Simulation summary

## diamond(110):H, neutral S atom on C's site, 1.07 nm² simulation cell
RPBE//r2SCAN+rVV10 results
remark: r2SCAN+rVV10 missed its lab check; a carrier lies partly on the slab's underside; its electronic state is in doubt; the dopant has lost some of that site's bonds; the reference's carrier lies at the surface, so it depends on that one's depth
segregation energy from the fifth atomic layer to the second atomic layer (negative if favourable): -2.31 eV

## diamond(110):H, neutral As atom on C's site, 1.07 nm² simulation cell
r2SCAN+rVV10 results
remark: this method missed its lab check; a carrier lies partly on the slab's underside; its electronic state is in doubt
segregation energy from the fifth atomic layer to the second atomic layer (negative if favourable): -0.99 eV
segregation energy from the fifth atomic layer to the third atomic layer (negative if favourable): -0.26 eV
segregation energy from the fifth atomic layer to the fourth atomic layer (negative if favourable): -0.05 eV
segregation energy from the fifth atomic layer to the top atomic layer, with that site's H gone to the gas as ½ H2 (negative if favourable): -5.47 eV